Computed values

Q: What does DFT-r2SCAN give for ReRuP (space group P-62m)?
A: The modulus of elasticity in shear is 134 GPa and the modulus of elasticity is 349 GPa.

Task: estimate the r2SCAN+rVV10 result for Zn2Mn3CrO8 (space group C2/m).
Answer: volumetric mass density 5.40 g/cm³, energy above the lowest-energy combination of other phases 31 meV atom⁻¹, cohesive energy per atom 4.95 eV/atom and Fermi-level density of states 0.03 per eV per atom

Q: What does r2SCAN+rVV10 give for LiMnAs (space group P4/nmm)?
A: The volumetric mass density is 4.23 g/cm³ and the cohesive energy per atom is 3.41 eV/atom.
Measurements on it find a density of 4.02 g/cm³ (LiMnP type, measured density).

Q: What does r2SCAN+rVV10 give for Pb2CuF6 (space group P21/c)?
A: The maximum on-site magnetic moment is 0.77 μB, the saturation magnetization is 0.10 T and the energy change from FM to the most stable non-FM ordering is 0.0 meV per magnetic atom.

Task: estimate the r2SCAN+rVV10 result for Li2Hg3S4 (space group P-1).
Answer: volumetric mass density 6.38 g/cm³, energy above the lowest-energy combination of other phases 25 meV atom⁻¹ and cohesive energy per atom 2.61 eV/atom

Task: estimate the r2SCAN+rVV10 result for BaInI3 (space group R3c).
Answer: heat of formation -1.36 eV/atom

Task: estimate the r2SCAN+U result for LiNiVO4 (space group Cmcm).
Answer: net magnetic moment μ 0.00 μB per atom

Task: estimate the vdW-DF-cx result for CuI (space group C2/m).
Answer: net magnetic moment μ 0.00 μB per atom

Task: estimate the DFT-PBE result for AgVO3 (space group Pbcm).
Answer: heat of formation -1.65 eV/atom

Q: What does DFT-HSE06 give for BN (space group R3m)?
A: The computed E_g is 7.11 eV.
In the lab, BN (hexagonal, P63/mmc) shows a band gap of 5.9 eV (direct).

Task: estimate the DFT-r2SCAN result for RuReO4 (space group C2/m).
Answer: Fermi-level density of states 0.311 per eV per atom

Task: estimate the DFT-r2SCAN result for Hf5Sn3C (space group P63/mcm).
Answer: heat of formation -0.62 eV/atom

Task: estimate the DD-r2SCANH result for CaBeO2 (space group Pna21).
Answer: computed E_g 7.59 eV

Q: What does r2SCAN+U give for GeVO4 (space group I41md)?
A: The energy change from FM to the most stable non-FM ordering is -2.4 meV per magnetic atom.

Q: What does DFT-PBE give for LiCu3O3 (space group P4/mmm)?
A: The heat of formation is -0.70 eV/atom.

Q: What does r2SCAN+D4 give for BiCuSCl2 (space group Cmcm)?
A: The net magnetic moment μ is 0.00 μB per atom.

Task: estimate the r2SCAN+rVV10 result for KBa3SnSb (space group R3m).
Answer: volume per atom 47.7 Å3/atom

Q: What does DFT-r2SCAN give for Mg3Ta6O11 (space group P-3m1)?
A: The incompressibility is 204 GPa.

Task: estimate the r2SCAN+rVV10 result for Pa2VO6 (space group C2/c).
Answer: volume per atom 12.3 Å3/atom

Q: What does DFT-PBE give for NdRu2Si2 (space group I4/mmm) (remark: 4f moments left out)?
A: The net magnetic moment μ is 0.00 μB per atom.
Experiment gives NdRu2Si2 (phase not stated) a saturation moment per atom of 0.56 μB (along c, 4.2 K, magnetization curves).

Task: estimate the DFT-r2SCAN result for KRuBr6 (space group F-43m).
Answer: heat of formation -0.72 eV/atom

Task: estimate the DFT-PBE result for LiAlB4 (space group P6/mmm).
Answer: net magnetic moment μ 0.00 μB per atom

Q: What does r2SCAN+U+rVV10 give for LiMnGe2O6 (space group Pmna)?
A: The volume per atom is 11.1 Å3/atom.

Task: estimate the DFT-HSE06 result for Hg2SnF6 (space group C2/m).
Answer: computed E_g 3.93 eV